Computed values

r²SCAN run on Rb2CdThO4 (No. 10) finished: electron effective mass = 0.38 electron masses
r²SCAN run on Pb4Ga4GeS12 (P-421c) finished: energy above hull = 6 meV/atom, cohesive energy = 3.68 eV/atom, density = 5.12 g/cm³, formation energy with spin-orbit coupling = -0.687 eV/atom; vs experimental value: density = 5.281 g/cm³ (tetragonal, calculated from X-ray cell)
r²SCAN shifted to the HSE06 gap run on LiAgPd2F8 (No. 65) finished: refractive index at 589 nm (along a) = 2.37, refractive index at 589 nm (along b) = 2.04, refractive index at 589 nm (along c) = 2.81
r²SCAN run on Ba2YbBiO6 (R-3) finished: mean Bader basin volume (Ba) = 23.2 Å³, mean Bader basin volume (Yb) = 11.7 Å³, mean Bader basin volume (Bi) = 12.1 Å³, mean Bader basin volume (O) = 14.3 Å³